Relaxed structures from a DFT study of an extra B atom in amorphous Ti42Si8N50

They can include metastable forms, forms that only their symmetry keeps from distorting, and reference structures, such as a clean host or a free molecule. Many lattices were held, and may come from another functional. Learned potentials proposed many of the starting structures, and made any amorphous part.

A cell of the glass with one added B atom (1 B, 60 N, 10 Si and 50 Ti atoms), relaxed in r2SCAN:
121
Lattice="10.8807 0.1885 0.086 0.1852 11.195 0.2842 0.0834 0.2838 10.9166" pbc="T T T"
N 1.114 0.735 0.238
Ti 6.839 4.541 0.314
Si 5.935 9.116 0.287
N 8.596 1.034 0.531
Ti 1.252 2.631 0.603
Ti 0.686 9.876 0.58
N 6.3 10.807 0.611
N 10.106 6.932 0.722
Ti 8.475 10.257 0.866
Ti 3.176 8.547 0.976
N 5.595 3.016 1.094
Ti 9.26 2.858 1.258
Si 4.83 6.583 1.29
N 3.094 6.531 1.506
N 8.337 4.607 1.62
Ti 1.005 6.865 1.55
N 5.267 8.228 1.627
N 4.033 0.331 1.667
N 2.934 3.36 1.736
B 7.904 1.11 1.843
N 10.069 9.869 1.937
N 0.1 3.112 2.245
Ti 9.242 7.985 2.15
N 2.033 9.404 2.259
N 5.358 5.624 2.536
Ti 6.786 2.947 2.576
N 7.584 9.385 2.581
Ti 4.067 2.001 2.671
Ti 6.208 11 2.721
Ti 3.199 4.94 2.779
N 8.582 1.92 2.911
Si 0.378 4.7 2.935
Si 8.347 5.222 3.241
N 8.037 6.892 3.314
N 10.887 7.487 3.268
Ti 0.358 9.479 3.35
Ti 3.37 10.448 3.285
Ti 6.345 8.034 3.351
N 0.268 0.356 3.687
N 5.754 1.547 3.718
Ti 10.233 2.259 3.889
N 3.045 0.875 4.136
N 7.121 4.364 4.129
N 4.994 9.686 4.091
N 9.812 4.9 4.168
N 1.695 5.047 4.157
Si 5.622 5.287 4.17
Si 8.347 9.79 4.156
N 4.333 4.134 4.442
Ti 7.644 1.06 4.482
Si 1.484 0.961 4.763
Ti 1.277 7.082 4.828
Ti 9.44 7.338 4.844
N 1.018 2.609 5.122
N 5.674 6.751 5.079
Ti 4.731 0.298 5.301
N 0.265 8.909 5.27
Ti 5.586 2.833 5.512
Ti 2.784 3.54 5.555
N 9.193 1.779 5.661
Ti 4.521 8.566 5.672
Ti 10.222 10.916 5.651
Ti 0.418 4.602 5.798
N 2.781 7.616 5.839
Ti 8.378 4.309 5.928
N 6.538 1.02 6.138
N 1.042 0.211 6.311
N 8.2 6.272 6.252
N 10.908 6.695 6.393
Ti 1.923 9.36 6.423
Si 6.621 6.923 6.547
Ti 7.343 10.111 6.495
N 4.021 2.024 6.617
N 6.655 3.967 6.602
Ti 10.704 2.218 6.808
N 6.163 8.585 6.822
N 3.785 10.027 6.877
Ti 10.235 8.547 7.127
N 2.109 4.482 7.172
Ti 2.863 0.501 7.361
Ti 8.213 1.01 7.412
N 10.062 4.072 7.398
N 9.303 10.353 7.357
Ti 1.794 6.7 7.709
Ti 9.541 5.999 7.915
Ti 5.632 1.309 7.971
N 6.159 6.393 8.132
N 1.029 8.661 8.087
Ti 3.441 3.26 8.3
Ti 5.273 9.759 8.273
N 9.911 1.49 8.433
Ti 6.516 4.28 8.464
N 6.964 10.777 8.507
Ti 11.094 10.838 8.517
N 8.986 7.839 8.59
N 3.41 7.218 8.73
N 7.265 2.315 8.772
Ti 0.83 4.128 8.829
Ti 9.012 3.31 9.027
N 4.625 4.567 9.101
Si 4.75 6.281 9.141
Ti 8.528 9.652 9.131
N 0.371 5.958 9.175
Ti 2.664 9.029 9.287
N 8.191 5.181 9.494
Si 1.909 0.423 9.597
Ti 7.454 7.067 9.618
N 4.748 2.004 9.716
N 2.315 3.457 9.921
Ti 10.908 8.052 9.857
N 4.582 9.494 10.203
N 10.047 10.242 10.234
Ti 10.271 1.32 10.309
N 10.48 3.538 10.487
Ti 4.289 0.353 10.602
N 5.589 6.442 10.694
N 7.519 8.799 10.696
Ti 6.717 2.011 10.758
Ti 4.143 3.522 10.815
Ti 9.741 5.49 10.813
N 1.602 8.398 10.866

A cell of the glass after its guest was taken out (60 N, 10 Si and 50 Ti atoms), relaxed in r2SCAN:
120
Lattice="10.8807 0.1885 0.086 0.1852 11.195 0.2842 0.0834 0.2838 10.9166" pbc="T T T"
N 1.123 0.729 0.247
N 8.536 1.102 0.339
Ti 6.794 4.486 0.313
Si 5.969 9.123 0.339
Ti 1.245 2.626 0.605
Ti 0.703 9.876 0.577
N 10.091 6.942 0.706
N 6.308 10.831 0.68
Ti 8.501 10.369 0.828
Ti 3.189 8.548 0.99
N 5.668 2.869 1.101
Ti 9.212 2.774 1.283
Si 4.859 6.586 1.317
N 3.114 6.545 1.522
Ti 1 6.877 1.547
N 8.331 4.587 1.607
N 3.965 0.239 1.692
N 2.951 3.338 1.725
N 5.317 8.225 1.691
N 10.074 9.929 1.917
Ti 9.22 8.033 2.109
N 0.092 3.076 2.239
N 2.01 9.371 2.266
N 5.322 5.489 2.484
N 7.632 9.496 2.549
Ti 4.085 1.943 2.619
Ti 6.837 2.992 2.627
Ti 3.2 4.923 2.757
Ti 6.034 10.849 2.847
Si 0.369 4.673 2.919
N 8.512 2.011 2.956
Si 8.357 5.249 3.215
N 10.866 7.511 3.246
N 8.047 6.922 3.281
Ti 0.336 9.483 3.344
Ti 6.406 8.13 3.448
Ti 3.278 10.428 3.361
N 0.269 0.346 3.696
N 5.761 1.498 3.658
Ti 10.192 2.249 3.873
N 3.04 0.923 4.147
N 7.115 4.409 4.118
N 1.685 5.042 4.134
Si 5.603 5.299 4.15
Si 8.358 9.851 4.137
N 9.808 4.905 4.152
N 4.957 9.695 4.156
Ti 7.65 1.105 4.476
N 4.325 4.147 4.466
Si 1.472 0.971 4.768
Ti 1.262 7.078 4.821
Ti 9.442 7.376 4.835
N 1.001 2.617 5.128
N 5.669 6.762 5.063
Ti 4.705 0.291 5.301
N 0.246 8.897 5.263
Ti 5.59 2.834 5.495
Ti 2.787 3.517 5.553
Ti 10.205 10.911 5.642
N 9.181 1.768 5.67
Ti 4.491 8.541 5.708
Ti 0.411 4.597 5.784
N 2.759 7.592 5.848
Ti 8.365 4.33 5.911
N 6.513 1.009 6.12
N 8.198 6.282 6.243
N 1.042 0.218 6.318
N 10.905 6.693 6.387
Ti 1.917 9.379 6.405
Si 6.618 6.921 6.541
Ti 7.332 10.115 6.484
N 4.017 2.043 6.624
N 6.639 3.984 6.585
Ti 10.695 2.228 6.792
N 6.17 8.583 6.822
N 3.751 9.968 7.015
Ti 10.243 8.549 7.129
N 2.121 4.469 7.17
Ti 2.854 0.515 7.376
Ti 8.207 1.01 7.398
N 10.064 4.078 7.393
N 9.301 10.351 7.353
Ti 1.824 6.718 7.704
Ti 9.555 6.002 7.904
Ti 5.615 1.3 7.952
N 6.169 6.399 8.136
N 1.042 8.664 8.084
Ti 3.469 3.285 8.311
Ti 5.297 9.742 8.294
N 9.896 1.488 8.411
Ti 6.547 4.306 8.452
N 6.978 10.791 8.509
Ti 11.104 10.835 8.512
N 8.997 7.842 8.597
N 7.257 2.336 8.706
N 3.425 7.196 8.742
Ti 0.849 4.128 8.825
Ti 9.023 3.317 9.01
Ti 8.541 9.66 9.134
N 4.682 4.558 9.17
N 0.381 5.952 9.176
Si 4.775 6.281 9.171
Ti 2.69 9.043 9.27
N 8.204 5.194 9.515
Si 1.915 0.425 9.604
Ti 7.471 7.072 9.626
N 4.745 1.967 9.687
N 2.33 3.458 9.924
Ti 10.927 8.044 9.851
N 4.612 9.495 10.245
N 10.061 10.255 10.235
Ti 10.296 1.337 10.272
N 10.467 3.514 10.485
Ti 6.783 1.965 10.617
N 5.63 6.483 10.71
N 7.544 8.82 10.706
Ti 4.168 3.457 10.842
Ti 9.743 5.462 10.837
N 1.621 8.399 10.862
Ti 4.482 11.537 10.913

A cell of the glass with one added B atom (1 B, 60 N, 10 Si and 50 Ti atoms), relaxed in r2SCAN:
121
Lattice="10.8807 0.1885 0.086 0.1852 11.195 0.2842 0.0834 0.2838 10.9166" pbc="T T T"
N 0.979 0.708 0.145
N 8.459 1.463 0.157
Ti 6.831 4.47 0.201
Si 5.966 9.141 0.363
Ti 0.925 9.721 0.537
Ti 1.268 2.606 0.594
N 10.032 7.033 0.753
N 6.17 10.851 0.762
N 5.867 2.896 1.01
Ti 3.143 8.378 0.995
N 3.218 6.294 1.176
Ti 9.365 2.892 1.299
Si 4.947 6.515 1.272
N 8.286 4.545 1.598
N 5.301 8.158 1.671
N 10.06 10.306 1.729
N 3.837 0.494 1.784
N 2.982 3.309 1.831
B 10.676 6.678 1.983
Ti 9.003 8.386 1.958
Ti 8.433 11.335 2.019
N 0.186 3.138 2.232
N 2.007 9.357 2.281
Ti 6.879 2.922 2.639
N 5.221 5.549 2.592
N 7.467 9.589 2.63
N 8.573 1.845 2.848
Ti 3.212 4.924 2.772
Si 0.218 4.738 2.905
Ti 5.867 10.945 2.86
Ti 3.974 2.015 2.997
N 10.743 7.659 3.059
Si 8.287 5.286 3.187
N 8.021 6.975 3.174
Ti 0.224 9.585 3.25
Ti 6.34 8.117 3.42
Ti 3.173 10.469 3.377
N 0.289 0.429 3.683
N 5.743 1.506 3.744
Ti 10.189 2.343 3.94
N 1.582 5.234 3.903
N 7.08 4.404 4.08
N 9.72 4.81 4.14
N 4.856 9.667 4.146
Si 5.559 5.263 4.214
Si 8.284 9.796 4.243
N 3.029 0.942 4.375
Ti 7.662 1.038 4.502
N 4.277 4.069 4.51
Ti 1.177 7.186 4.699
Si 1.42 1.028 4.822
Ti 9.33 7.446 4.798
N 5.651 6.75 5.091
N 0.984 2.682 5.161
N 0.214 8.972 5.168
Ti 5.639 2.774 5.523
Ti 4.932 11.398 5.628
N 9.145 1.853 5.7
Ti 2.844 3.35 5.747
Ti 4.468 8.518 5.731
Ti 10.232 10.976 5.666
Ti 0.482 4.634 5.782
N 2.726 7.573 5.795
Ti 8.447 4.236 5.853
N 6.537 0.955 6.177
N 8.209 6.293 6.195
N 0.998 0.225 6.322
N 10.883 6.738 6.278
Ti 1.912 9.395 6.352
N 6.728 3.918 6.549
Si 6.635 6.921 6.538
Ti 7.402 10.085 6.596
N 4.103 2.065 6.747
Ti 10.685 2.264 6.885
N 6.171 8.577 6.863
N 2.169 4.562 7.122
Ti 10.228 8.582 7.068
N 3.718 9.879 7.131
Ti 2.814 0.542 7.333
N 10.1 4.107 7.383
N 9.318 10.382 7.409
Ti 8.234 1.018 7.455
Ti 1.754 6.629 7.471
Ti 9.609 6.032 7.782
Ti 5.598 1.267 7.992
N 1.065 8.675 8.006
N 6.184 6.327 8.094
Ti 5.315 9.725 8.339
Ti 6.668 4.25 8.398
Ti 0.237 10.64 8.361
Ti 3.487 3.161 8.504
N 9.981 1.473 8.589
N 9.016 7.865 8.585
N 6.992 10.778 8.616
N 7.202 2.275 8.718
Ti 0.833 4.159 8.859
N 3.377 6.917 8.916
N 0.444 6.003 9.236
Si 4.879 6.137 9.184
Ti 2.742 9.149 9.16
N 4.867 4.415 9.27
Ti 8.54 9.649 9.279
Ti 8.969 3.072 9.377
N 8.256 5.06 9.431
Si 1.852 0.539 9.521
Ti 7.533 7.019 9.614
N 4.682 1.895 9.765
Ti 10.899 8.126 9.807
N 2.37 3.985 10.109
N 10.252 10.033 10.157
N 4.564 9.477 10.301
Ti 2.214 6.321 10.36
Ti 10.088 0.762 10.469
Ti 6.58 1.766 10.603
N 10.584 3.703 10.555
N 5.774 6.426 10.701
N 1.718 8.259 10.734
N 7.478 8.729 10.684
Ti 9.696 5.547 10.788
Ti 4.164 3.403 10.986
Ti 4.255 11.495 11.062

A cell of the glass with one added B atom (1 B, 60 N, 10 Si and 50 Ti atoms), relaxed in r2SCAN:
121
Lattice="11.0318 0.0463 0.2321 0.0464 11.0283 -0.0141 0.2326 -0.0146 11.0968" pbc="T T T"
N 0.038 0.987 0.059
Ti 2.106 1.335 0.303
B 1.003 4.096 0.364
N 0.693 9.134 0.486
Ti 2.75 9.248 0.532
N 4.321 1.695 0.611
Ti 6.657 1.617 0.998
Ti 6.117 5.241 0.988
N 2.256 7.041 1.034
N 8.563 2.127 1.334
Si 8.642 5.912 1.35
N 1.605 3.167 1.383
N 9.315 7.605 1.466
Ti 10.563 2.547 1.629
Si 5.776 8.373 1.596
Ti 0.227 10.719 1.76
N 2.279 0.103 1.927
N 4.135 8.986 1.915
N 9.199 10.381 1.899
Ti 3.671 3.564 2.098
N 5.422 6.655 2.078
Ti 0.73 7.962 2.207
Ti 4.238 0.588 2.359
Ti 3.511 7.061 2.407
N 5.697 3.925 2.51
Si 8.685 8.854 2.494
N 6.299 0.885 2.762
N 6.944 8.798 2.864
Ti 8.634 0.967 3.021
Ti 1.7 1.828 3.028
Si 9.657 4.872 3.122
N 3.273 5.08 3.33
N 0.521 9.499 3.312
N 10.699 1.401 3.383
Ti 2.65 9.571 3.444
N 3.723 2.098 3.511
Ti 5.272 5.325 3.859
N 2.524 7.697 3.934
Ti 5.669 2.569 4.031
N 4.342 10.391 4.044
N 9.016 8.184 4.143
Si 8.172 3.486 4.237
Si 7.282 7.921 4.344
Ti 6.254 10.68 4.322
Si 10.217 6.793 4.383
Ti 0.589 11.005 4.54
Ti 1.965 5.935 4.573
N 8.175 0.181 4.681
N 6.577 6.457 4.819
Ti 2.943 3.392 4.937
N 0.901 4.256 4.961
N 1.689 1.643 5.195
Ti 3.506 0.591 5.376
N 5.044 3.977 5.443
N 2.06 9.924 5.533
N 5.692 1.05 5.647
Ti 10.878 2.728 5.563
N 6.857 9.055 5.591
N 8.843 3.337 5.872
Ti 8.822 9.869 5.919
Ti 7.636 1.528 6.106
N 10.37 0.071 6.195
Ti 6.988 4.729 6.177
Ti 2.953 8.207 6.163
N 2.303 6.323 6.484
Ti 4.059 5.237 6.69
Si 9.814 6.834 6.725
Ti 6.223 7.392 6.669
Ti 1.116 4.564 6.916
Ti 4.925 2.465 6.96
N 8.147 6.406 6.984
Ti 0.676 9.756 7
N 2.932 3.578 7.074
N 10.011 8.546 7.079
N 4.598 8.519 7.216
N 3.611 0.801 7.368
Ti 1.854 1.768 7.355
Ti 6.249 9.937 7.369
N 8.06 10.884 7.54
N 6.928 2.758 7.627
N 11.009 2.793 7.569
N 5.73 5.663 7.659
N 10.841 5.946 7.819
Ti 9.012 3.265 7.856
Ti 9.843 0.684 8.001
N 1.966 8.653 8.026
N 0.772 0.287 8.213
Ti 1.596 6.793 8.337
Ti 8.846 8.987 8.642
N 6.851 8.419 8.65
Ti 3.709 9.577 8.704
Ti 7.673 6.457 8.912
Ti 7.184 1.047 9.012
Ti 2.938 3.963 9.043
Ti 6.471 4.14 8.985
N 5.452 10.829 8.989
N 4.738 3.037 9.172
N 8.48 4.637 9.226
Ti 4.87 6.881 9.218
Ti 3.946 1.16 9.274
N 9.15 1.898 9.54
N 2.21 2.228 9.476
Ti 0.229 2.382 9.464
N 3.115 5.937 9.498
N 9.216 7.299 9.628
Ti 10.244 5.538 9.685
N 9.967 9.924 9.871
Ti 0.842 10.457 10.004
N 6.126 5.942 10.247
N 0.648 6.693 10.16
N 4.382 8.537 10.167
Ti 6.233 9.497 10.222
N 2.85 10.724 10.19
Ti 8.784 3.423 10.84
N 7.231 0.134 10.899
Si 4.969 3.163 10.915
N 6.723 3.251 10.877
Si 2.021 5.95 10.903
Ti 10.406 8.155 10.904
Ti 9.271 0.446 11.105
N 10.907 3.921 11.087

A cell of the glass after its guest was taken out (60 N, 10 Si and 50 Ti atoms), relaxed in r2SCAN:
120
Lattice="11.0318 0.0463 0.2321 0.0464 11.0283 -0.0141 0.2326 -0.0146 11.0968" pbc="T T T"
N 0.044 0.98 0.054
Ti 2.103 1.419 0.304
N 4.404 1.522 0.515
N 0.825 9.068 0.457
Ti 2.801 9.512 0.555
Ti 6.608 1.559 0.982
Ti 6.182 5.236 1.019
N 2.188 6.408 1.225
N 8.558 2.091 1.31
Si 8.71 5.952 1.326
Ti 10.604 2.647 1.504
N 9.385 7.63 1.478
N 1.578 3.02 1.581
Ti 2.843 4.394 1.565
Si 5.806 8.329 1.578
Ti 0.271 10.725 1.759
N 2.318 0.097 1.895
N 4.162 8.932 1.871
N 9.225 10.385 1.899
N 5.411 6.625 2.113
Ti 0.785 7.908 2.163
Ti 4.261 0.643 2.404
Ti 3.509 7.127 2.419
Si 8.719 8.861 2.5
N 5.915 3.974 2.636
N 6.28 0.917 2.768
N 6.971 8.777 2.838
Ti 8.737 0.989 3.022
Ti 1.744 1.756 3.079
Si 9.671 4.874 3.118
N 10.729 1.4 3.332
N 0.543 9.453 3.259
N 3.266 5.099 3.427
Ti 2.675 9.576 3.433
N 3.743 2.062 3.597
Ti 5.249 5.311 3.805
Ti 5.66 2.591 4.029
N 2.582 7.711 3.984
N 4.361 10.373 4.016
Si 8.161 3.521 4.239
N 9.026 8.184 4.151
Si 7.282 7.907 4.327
Ti 6.266 10.69 4.319
Si 10.221 6.789 4.394
Ti 0.622 10.954 4.544
Ti 1.902 5.958 4.569
N 8.173 0.198 4.663
N 6.553 6.458 4.831
Ti 2.975 3.404 4.959
N 0.906 4.232 4.967
N 1.692 1.634 5.242
Ti 3.515 0.595 5.367
N 5.003 4.019 5.483
N 2.057 9.918 5.525
N 5.686 1.05 5.645
Ti 10.875 2.686 5.586
N 6.864 9.057 5.566
N 8.837 3.35 5.875
Ti 8.83 9.866 5.9
Ti 7.634 1.557 6.067
Ti 2.95 8.228 6.139
N 10.366 0.103 6.157
Ti 6.939 4.693 6.19
N 2.285 6.346 6.448
Si 9.826 6.825 6.746
Ti 6.314 7.37 6.673
Ti 1.094 4.555 6.906
Ti 4.016 5.276 6.888
Ti 4.898 2.47 6.973
N 8.16 6.415 7.007
Ti 0.657 9.77 7
N 2.916 3.578 7.108
N 10.024 8.55 7.075
N 4.607 8.476 7.208
N 3.606 0.807 7.392
Ti 1.883 1.793 7.377
Ti 6.255 9.893 7.357
N 8.055 10.857 7.525
N 6.893 2.766 7.634
N 10.996 2.811 7.589
N 5.783 5.664 7.69
Ti 8.977 3.264 7.844
N 10.833 5.924 7.838
Ti 9.824 0.682 7.963
N 1.954 8.698 8.034
N 0.747 0.306 8.222
Ti 1.574 6.834 8.285
N 6.842 8.392 8.706
Ti 8.865 8.963 8.665
Ti 3.699 9.627 8.662
Ti 7.708 6.429 8.948
N 5.472 10.853 8.931
Ti 7.176 1.02 8.965
Ti 6.383 4.152 9.034
Ti 2.973 3.975 9.138
N 8.458 4.603 9.241
N 3.193 6.065 9.246
Ti 4.969 7.004 9.195
Ti 3.99 1.181 9.336
N 4.73 3.061 9.277
N 9.117 1.849 9.507
N 2.176 2.259 9.493
N 9.258 7.283 9.631
Ti 11.226 2.361 9.708
Ti 10.302 5.428 9.776
N 9.989 9.885 9.899
Ti 0.871 10.434 9.977
N 0.724 6.62 10.159
N 4.357 8.621 10.169
Ti 6.201 9.517 10.22
N 2.843 10.807 10.153
N 6.137 5.96 10.267
Si 2.153 5.864 10.722
Ti 8.677 3.321 10.779
N 7.252 0.103 10.88
N 10.619 3.807 10.947
Ti 10.461 8.107 10.892
N 6.629 3.33 11.023
Ti 9.271 0.4 11.116
Si 4.866 3.146 11.098

A cell of the glass with one added B atom (1 B, 60 N, 10 Si and 50 Ti atoms), relaxed in r2SCAN:
121
Lattice="11.0318 0.0463 0.2321 0.0464 11.0283 -0.0141 0.2326 -0.0146 11.0968" pbc="T T T"
N 0.064 1.109 0.124
Ti 2.118 1.572 0.393
N 0.788 9.16 0.401
Ti 2.762 9.557 0.539
N 4.338 1.817 0.73
Ti 6.67 1.684 1.035
Ti 6.095 5.292 0.982
Si 8.577 6.012 1.343
N 8.592 2.192 1.361
N 9.383 7.663 1.361
N 1.511 6.098 1.507
Ti 10.63 2.679 1.638
Si 5.68 8.316 1.577
N 1.616 3.166 1.819
N 4.022 8.844 1.844
Ti 0.241 10.741 1.784
N 2.304 0.126 1.923
N 9.222 10.416 1.877
Ti 0.564 7.874 1.98
N 5.226 6.627 2.058
Ti 3.671 3.488 2.184
Ti 3.263 6.966 2.285
Si 8.666 8.885 2.406
Ti 4.277 0.637 2.453
N 5.663 4.004 2.616
N 6.3 0.955 2.8
N 6.916 8.773 2.785
Ti 8.712 1.006 3.044
Ti 1.165 4.703 3.012
Si 9.552 4.947 3.134
Ti 1.724 1.698 3.218
N 0.641 9.371 3.221
N 10.716 1.349 3.412
Ti 2.72 9.406 3.462
N 3.75 2.068 3.651
N 3.119 5.123 3.71
Ti 5.199 5.436 3.891
N 4.388 10.352 3.998
Ti 5.7 2.63 4.104
N 3.115 7.556 4.144
N 9.006 8.238 4.057
Si 8.224 3.452 4.279
Si 10.219 6.891 4.337
Si 7.288 7.965 4.294
Ti 6.293 10.719 4.34
Ti 0.657 10.832 4.548
N 8.192 0.211 4.676
B 2.858 6.246 4.723
N 6.593 6.491 4.78
N 0.878 3.949 4.886
Ti 2.966 3.349 5.043
N 1.744 1.523 5.323
Ti 3.561 0.536 5.407
N 5.057 4.017 5.522
N 2.116 9.809 5.51
N 6.892 9.086 5.57
N 5.715 1.038 5.695
Ti 10.752 2.372 5.67
N 8.85 3.381 5.927
Ti 8.854 9.934 5.931
N 2.385 6.206 6.124
N 10.413 0.174 6.192
Ti 7.664 1.539 6.16
Ti 7.018 4.733 6.196
Ti 3.065 8.203 6.171
Ti 6.289 7.399 6.622
Si 9.835 6.883 6.661
Ti 1.036 4.499 6.755
Ti 4.062 5.262 6.902
Ti 4.93 2.476 7.011
N 8.179 6.456 6.96
N 10.007 8.585 7.047
Ti 0.706 9.666 6.984
N 2.902 3.595 7.12
N 4.671 8.56 7.247
N 3.634 0.817 7.428
Ti 1.879 1.756 7.427
Ti 6.272 9.978 7.365
N 8.105 10.939 7.553
N 11.02 2.74 7.655
N 6.932 2.775 7.671
N 5.886 5.689 7.674
N 10.896 5.958 7.697
Ti 9.022 3.293 7.907
N 2.028 8.563 7.953
N 0.895 0.149 8.135
Ti 9.96 0.703 8.096
Ti 1.656 6.727 8.302
Ti 8.857 9.069 8.635
N 6.868 8.49 8.712
Ti 3.691 9.678 8.661
N 3.377 5.973 8.775
Ti 7.674 6.505 8.907
Ti 7.235 1.085 9.017
Ti 6.476 4.194 9.006
N 5.491 10.924 8.982
Ti 4.946 7.033 9.141
N 4.725 3.119 9.25
Ti 2.93 4.077 9.197
N 8.469 4.696 9.217
Ti 3.973 1.232 9.339
N 2.138 2.289 9.506
N 9.161 1.984 9.581
Ti 0.212 2.589 9.586
Ti 10.225 5.591 9.571
N 9.264 7.358 9.553
N 10.018 10.027 9.833
Ti 0.866 10.621 10.012
N 0.746 6.655 10.08
N 4.348 8.646 10.148
Ti 6.208 9.574 10.239
N 2.881 10.893 10.214
N 6.119 6.018 10.258
Ti 10.513 8.2 10.769
N 7.251 0.212 10.927
Ti 8.759 3.539 10.911
Si 4.96 3.265 10.983
N 6.717 3.36 10.964
Si 1.358 5.265 11.028
Ti 9.293 0.544 11.111
N 10.884 4.173 11.099

A cell of the glass after its guest was taken out (60 N, 10 Si and 50 Ti atoms), relaxed in r2SCAN:
120
Lattice="11.0318 0.0463 0.2321 0.0464 11.0283 -0.0141 0.2326 -0.0146 11.0968" pbc="T T T"
N 0.071 1.092 0.101
Ti 2.133 1.546 0.359
N 0.792 9.141 0.413
Ti 2.765 9.552 0.538
N 4.377 1.762 0.682
Ti 6.673 1.675 1.033
Ti 6.095 5.277 0.985
N 8.602 2.184 1.35
Si 8.582 5.992 1.359
N 9.359 7.66 1.382
Ti 10.65 2.672 1.632
N 1.442 6.119 1.578
Si 5.64 8.304 1.582
N 1.648 3.142 1.787
Ti 0.257 10.73 1.77
N 2.305 0.117 1.897
N 3.992 8.849 1.855
N 9.214 10.408 1.881
Ti 0.536 7.875 2.017
Ti 3.702 3.424 2.101
N 5.231 6.613 2.059
Ti 4.282 0.589 2.43
Si 8.636 8.883 2.421
Ti 3.237 6.876 2.46
N 5.725 3.958 2.572
N 6.31 0.935 2.789
N 6.885 8.772 2.791
Ti 8.729 0.996 3.032
Ti 1.275 4.682 3.02
Si 9.582 4.944 3.142
Ti 1.746 1.674 3.18
N 0.624 9.395 3.236
N 10.728 1.353 3.384
N 3.234 4.947 3.394
Ti 2.73 9.4 3.491
N 3.767 2.054 3.622
Ti 5.166 5.363 3.812
N 4.388 10.372 4.007
Ti 5.717 2.596 4.082
N 8.964 8.234 4.075
N 3.146 7.611 4.174
Si 8.207 3.475 4.269
Si 10.205 6.91 4.344
Si 7.241 7.951 4.297
Ti 6.291 10.715 4.337
Ti 0.645 10.857 4.55
N 8.199 0.212 4.669
N 6.524 6.491 4.8
N 0.897 4.065 4.91
Ti 2.997 3.419 4.976
N 1.736 1.569 5.294
Ti 3.558 0.577 5.383
N 5.023 4.058 5.497
N 2.092 9.802 5.525
N 6.869 9.089 5.575
N 5.713 1.059 5.675
Ti 10.81 2.45 5.684
N 8.857 3.37 5.906
Ti 8.847 9.926 5.919
Ti 7.669 1.547 6.145
Ti 3.009 8.093 6.073
N 10.404 0.184 6.193
Ti 6.991 4.746 6.17
N 2.357 6.265 6.492
Ti 6.268 7.4 6.627
Ti 1.125 4.663 6.718
Si 9.832 6.893 6.671
N 8.17 6.462 6.95
Ti 4.944 2.512 6.973
Ti 3.987 5.302 6.986
Ti 0.71 9.691 7.006
N 2.91 3.643 7.125
N 10.012 8.597 7.052
N 4.628 8.509 7.235
N 3.627 0.85 7.388
Ti 1.876 1.815 7.398
Ti 6.267 9.957 7.369
N 8.088 10.931 7.542
N 6.938 2.789 7.647
N 11.024 2.79 7.653
N 5.864 5.705 7.682
N 10.869 5.979 7.736
Ti 9.027 3.306 7.882
N 0.87 0.213 8.138
Ti 9.932 0.697 8.095
N 1.967 8.638 8.086
Ti 1.689 6.804 8.404
Ti 8.855 9.075 8.631
N 6.859 8.482 8.706
Ti 3.692 9.631 8.659
N 3.385 5.962 8.918
Ti 7.688 6.505 8.891
Ti 7.23 1.097 9.012
Ti 6.491 4.196 8.992
N 5.487 10.912 8.965
N 4.74 3.097 9.197
N 8.484 4.694 9.21
Ti 4.973 7.024 9.185
Ti 3.966 1.218 9.283
Ti 2.946 4.081 9.333
N 2.147 2.295 9.483
N 9.171 1.981 9.569
Ti 0.219 2.567 9.567
Ti 10.239 5.604 9.583
N 9.262 7.366 9.558
N 10.017 10.029 9.829
Ti 0.875 10.592 9.988
N 0.705 6.634 10.166
N 4.354 8.642 10.153
Ti 6.212 9.578 10.244
N 2.884 10.881 10.183
N 6.165 6.012 10.261
Ti 10.491 8.202 10.796
N 7.263 0.206 10.914
Si 4.987 3.206 10.926
N 6.735 3.327 10.918
Ti 8.764 3.523 10.89
Ti 9.3 0.537 11.103
N 10.877 4.142 11.101
Si 1.333 5.256 11.105
